Crystal & Symmetry & Case & Theory & Result \\
\hline
Sm3ZnO & Cmcm & - & r²SCAN & minimum over directions of the phonon-limited resistivity ρ at 300 K (r2SCAN, with SOC correction if any) 84.65 μΩ·cm \\
Sc$_3$Ti$_2$N$_4$ & C2/m, No. 12 & - & r²SCAN & minimum over directions of the phonon-limited resistivity ρ at 300 K (r2SCAN, with SOC correction if any) 32.45 μΩ·cm \\
Ti$_3$CuAl$_2$N & Fd$\bar{3}$m, No. 227 & - & r²SCAN & minimum over directions of the phonon-limited resistivity ρ at 300 K (r2SCAN, with SOC correction if any) 170.41 μΩ·cm \\
Y3Zr2N4 & C2/m & spin-orbit: if heavy & r²SCAN & minimum over directions of the phonon-limited resistivity ρ at 300 K (r2SCAN, with SOC correction if any) 43.49 μΩ·cm; r2SCAN electrical resistivity anisotropy ratio (max/min, including any SOC correction) 1.79; r2SCAN Ziman electron-phonon resistivity at 77 K, SOC-corrected where applicable 4.87 μΩ·cm; phonon-limited (1/ρ)(dρ/dT) at T = 300 K 0.428 % per K; Drude relaxation time at 300 K (r2SCAN, with any spin-orbit correction) 11.2 fs; plasma frequency (r2SCAN, with any SOC correction) 2.74 eV \\